Simulation summary

crystal & symmetry & system & theory & result \\
\hline
CdZnSnSe$_4$ & I-4 & (001) biaxial strain, ε = +1% & PBEsol+D3(BJ) & volume 25 Å³ per atom \\
ZnAg$_2$SnTe$_4$ & I-42m & - & r²SCAN & density 5.868 g/cm³; mean distance to the nearest neighbour 2.718 Å; lattice constant a 6.273 Å; lattice constant c 13.09 Å; mean distance from the Zn site to its 4 nearest neighbours 2.680 Å \\
TiVGe2Si2 & C2 & on the lattice of TiNbGe2Si2 & r²SCAN & resistivity at 300 K 25 μΩ cm \\
gallium aluminum bismuth nitride Ga₃AlBi₃N & Pmm2 & - & PBEsol & volume 23 Å³ per atom \\